When a Sr₂SeS(110) slab (space group P4/mmm, No. 123) (15.5 Å thick) is calculated with PBE+D3(BJ) (remark: doubtful: it includes the strain energy of another functional's geometry), the surface energy σ is 0.54 J/m².

When a LiCuSn₂(11-20) slab (space group P-3m1, No. 164) (6.4 Å thick) is calculated with MACE-MPA-0 (machine-learned potential), the surface energy σ is 0.57 J/m².

We ran PET-OMat-S (machine-learned potential) on a B2 CaCd(110) slab (space group Pm-3m, No. 221) (10.7 Å thick) and found that its surface energy σ is 0.52 J/m².

Experimentally, Ti (phase not stated) has a mean surface energy of 1.7 J/m² (high temperature, printed temperature unit doubtful). When an omega-phase titanium(0001) slab (6.5 Å thick) is calculated with MEAM (force field), the surface energy σ is 1.87 J/m².

When a Li₂PdH₄(101) slab (space group I4/mmm, No. 139) (3.7 Å thick) is calculated with DFT (PBE), the surface energy σ is 0.19 J/m².

We ran WC on a Nb₂Cr₂CN(110) slab (space group P4mm, No. 99) (8.6 Å thick) (remark: doubtful: it includes the strain energy of another functional's geometry) and found that its surface energy σ is 2.24 J/m².

When the (11-20) surface of HgCdSe2 (space group P3m1) (8.8 Å film) is calculated with PBE+D4 (remark: doubtful: it includes the strain energy of another functional's geometry), the surface energy σ is 0.32 J/m².

We ran DFT (PBE) on a MgZnO₂(100) slab (space group Cmmm, No. 65) (15.5 Å thick) (remark: doubtful: it includes the strain energy of another functional's geometry) and found that its surface energy σ is 3.00 J/m².